r2SCAN with spin–orbit coupling predicts that KNaBr2 (potassium sodium bromide) (R-3m) has a spin splitting of the valence band of 0.00 meV, an α (VB spin splitting) of 0.00 eV Å, a spin splitting of the conduction band of 0.00 meV and a spin-splitting parameter α of the conduction band of 0.00 eV Å.
r2SCAN with spin–orbit coupling predicts that Cs2SrPa2S7 (cesium strontium protactinium sulfide) (I4/mmm) has a spin splitting of the valence band of 0.00 meV, an α (VB spin splitting) of 0.00 eV Å, a spin splitting of the conduction band of 0.00 meV and a spin-splitting parameter α of the conduction band of 0.00 eV Å.